Simulation summary

When decomposition of adsorbed CHC to adsorbed CH and adsorbed atomic carbon on Si-terminated Mo3Si(110) is calculated with harmonic transition-state theory on rev-vdW-DF2 (remark: this method missed its lab check on barriers), the log10 of the forward rate constant in s⁻¹ (200 °C) is -3.1, the log10 of the forward rate constant in s⁻¹ (300 °C) is -0.2, the log10 of the forward rate constant in s⁻¹ (400 °C) is 1.9 and the log10 of the backward rate constant in s⁻¹ (300 °C, per site at unit coverages) is 6.7.
When CaIr2B2 in Fddd (r2SCAN structure, axes a < b < c) is calculated with PBEsol + Boltzmann transport with a constant mean free path (remark: not checked against measurements), the transverse orbital magnetoresistance Δρ/ρ (averaged over three axes, with field times mean free path at 100 T nm) is 1.7 %, the transverse orbital magnetoresistance Δρ/ρ (averaged over three axes, with field times mean free path at 1000 T nm) is 53 %, the longitudinal orbital magnetoresistance Δρ/ρ (averaged over three axes, with field times mean free path at 100 T nm) is 0.85 % and the longitudinal orbital magnetoresistance Δρ/ρ (averaged over three axes, with field times mean free path at 1000 T nm) is 15 %.